DFT results

| compound | symmetry | case | method | result |
|---|---|---|---|---|
| anhydrous magnesium chloride | - | nanosheet, in-plane εxx = εyy = +0.5% | DFT-HSE06 | average nearest-neighbour interatomic distance 2.508 Å; thickness excluding van der Waals radii 2.706 Å; shortest Cl–neighbor distance in the first coordination shell 2.508 Å; distance from chlorine to the furthest atom in its first coordination sphere 2.508 Å |
| BaLuCuAlO5 | P4mm | on the lattice of BaLuCuFeO5 | DFT-r2SCAN | average nearest-neighbour interatomic distance 2.044 Å; Al-site bond length averaged over the 5 nearest neighbours 1.936 Å |
| Rb2MgCdF6 | Fm-3m | ε_biax = +2% in the (001) plane, all other strains zero | DFT-HSE06 | average nearest-neighbour interatomic distance 2.256 Å; shortest Rb–neighbor distance in the first coordination shell 3.042 Å; distance from rubidium to the furthest atom in its first coordination sphere 3.071 Å |
| Ti3S5Se | P3m1 | fixed Mo3S5Se cell | r²SCAN+D3(BJ) | average nearest-neighbour interatomic distance 2.402 Å; Ti-site bond length averaged over the 6 nearest neighbours 2.412 Å |